monoclinic hafnia (space group P2$_{1}$/c, monoclinic), Se$_\text{O}$, charge 0, on the O site with 3 Hf at 2.04 to 2.14 Å, atom: O with 3 Hf at 2.03 to 2.29 Å, 2.8 Å from the defect by HSE06 ΔSCF on r2SCAN geometries (remark: such values missed their lab check) → ΔE$_{B}$(O 1s) relative to the same site in the perfect lattice -0.40 eV, O 1s binding energy minus its site-averaged value in the defect-free lattice -0.66 eV
uncovered (111) face of copper, O atom (bonded to Mo, and to 2 Cu of the surface) of intact adsorbed MoO2Cl2, θ = 1.14 nm⁻² by PBEsol ΔSCF on r2SCAN+rVV10 geometries (remark: not checked against measurements; partly dissociated, with a bond stretched by over 18%; at best metastable, as a reacted form is lower) → ΔE$_{B}$(O 1s) relative to Mo-bonded O in MoO$_{2}$Cl$_{2}$ gas with the surface's pre-adsorption work function added -3.14 eV
amorphous In-Zn oxide (In:Zn = 1:3), O atom (neighbours Zn at 1.84 Å (which has 4 O), Zn at 1.84 Å (4 O), In at 2.11 Å (4 O); H at 2.26 Å; 2.26 Å from the defect) at an O vacancy holding one H (charge -1; as H on metal; the missing O was bonded to 1 In and 3 Zn; nearest metals In at 1.4 Å, Zn at 1.8 Å, Zn at 2.1 Å, Zn at 2.7 Å and Zn at 3.3 Å) by LAK ΔSCF on r2SCAN geometries (remark: not checked against measurements; a learned potential made the glass; it may ionize in a larger cell; metals trap two of the electrons, and in HSE06 such forms are almost never as stable as charge +1; without the cell's charged background, about 0.2 eV higher per unit of positive charge) → O 1s XPS binding energy shift vs. the mean over O atoms in the defect-free film -1.21 eV
amorphous phase of In-Ga-Zn-O with 10:1:1 cation stoichiometry, O atom (of a hydroxyl; neighbours In at 2.24 Å (which has 6 O), In at 2.32 Å (3 O), In at 2.38 Å (6 O); H at 0.984 Å; 0.98 Å from the defect) at interstitial H (charge -1; as a hydroxyl; nearest metals In at 2.4 Å, In at 2.5 Å, In at 2.6 Å, In at 2.9 Å and In at 3.1 Å) by HSE06 ΔSCF on r2SCAN geometries (remark: a learned potential made the glass; it may ionize in a larger cell; metals trap two of the electrons, and in HSE06 such forms are almost never as stable as charge +1; without the cell's charged background, about 0.2 eV higher per unit of positive charge) → O 1s XPS binding energy shift vs. the mean over O atoms in the defect-free film 1.15 eV